DFT results

crystal & symmetry & functional & net moment [μB/atom] \\
\hline
CoNi8Cu6 & I4/m & r2SCAN meta-GGA & 0.4 \\
Ba$_6$Hf$_4$Nb$_4$O$_{19}$ & I4/mmm & r2SCAN meta-GGA & 0.0 \\
Ru$_5$ZnAl$_7$ & I4mm & DFT (PBEsol) & 0.0 \\
LuAg$_4$Sc$_3$S$_8$ & P3m1 & r2SCAN meta-GGA & 0.0 \\
Ca$_3$Sc$_8$In$_3$S$_{16}$ & C2/m & r2SCAN+rVV10 & 0.0 \\
TlYW2O8 & I-4 & r2SCAN meta-GGA & 0.0 \\
MgPtGa & F-43m & r2SCAN meta-GGA & 0.0 \\
Y$_3$As$_2$Se & Immm & r2SCAN meta-GGA & 0.0 \\